{"compound": "LaSi2", "space_group": "C2/m", "method": "r2SCAN meta-GGA", "color coordinate L*": 74, "CIELAB a*": -1, "color parameter b*": 1, "metric chroma C*ab": 1}